DFT results

orthorhombic Sn<sub>2</sub>GeSi<sub>5</sub> (space group Cmm2, orthorhombic)
functional: PBEsol
remark: doubtful: the gap is so narrow that the bands may be inverted
electron effective mass m*: 0.35 m_e

TiO2(B) (space group C2/m), -1.5% uniaxial strain along [010]
functional: vdW-DF-cx
electron effective mass m*: 1.90 m_e
measured: unstrained TiO2 (anatase, I41/amd): electron mass 1 m_e (single crystal)

trigonal W<sub>2</sub>Mo<sub>2</sub>S<sub>3</sub>Se<sub>5</sub> (space group P3m1, trigonal), (0001) biaxial strain, ε = -2%
functional: PBE+D3(BJ)
electron effective mass m*: 0.49 m_e

KBaZrNbO6 (space group F-43m), +1.6% biaxial strain in the (001) plane
functional: PBEsol
remark: doubtful: the result may have an error that comes from the set-up or the analysis
electron effective mass m*: 0.49 m_e